DFT results

## near-interface oxygen vacancy in a-La<sub>2</sub>O<sub>3</sub>/a-SiO<sub>2</sub>, a-La<sub>2</sub>O<sub>3</sub> side of interface 1, d = 0.5 Å
HISS results
remark: one site in one model; a nearby site is lower; a lower state of another sort isn't counted; a lower structure may be missing; the same calculation in HSE06 missed its lab check
transition level above valence band of amorphous La2O3 (+2/+1): 1.65 eV